Calculated properties

* triclinic AuPS4 (P-1): optB86b-vdW crystal density 3.90 g/cm^3, E_hull (compound itself excluded from the hull) -22 meV atom⁻¹